First-principles data

bare β-Ga2O3(010), surface Ga atom (bonded to 3 O, and to N of the adsorbate; level with the adsorbate-free surface's top heavy atom) beside the adsorbed product of the step NH3 → NH2* + H* (NH3 dissociates at a bond to H), coverage 0.73 per nm²
functional: r²SCAN ΔSCF on r²SCAN+rVV10 geometries
remark: its lab check passed, but had no case like this; the surface is metastable, as it has a lower form; the product may have lower forms
core-level Ga 2p3/2 binding-energy shift (relative to the substrate's own line): -0.07 eV
initial-state part of the Ga 2p3/2 shift (relative to the substrate's own line): -0.09 eV
final-state (screening) part of the Ga 2p3/2 shift (relative to the substrate's own line): 0.02 eV

clean (10-10) surface of GaN, surface Ga atom (bonded to 3 N, and to Cl of the adsorbate; level with the adsorbate-free surface's top heavy atom; one of 2 alike) beside intact adsorbed TiCl4, adsorption density 1.01 nm⁻²
functional: HSE06 ΔSCF on r²SCAN+rVV10 geometries
remark: its lab check passed, but had no case like this; partly dissociated, with a bond stretched by over 18%
core-level Ga 2p3/2 binding-energy shift (relative to the substrate's own line): 0.37 eV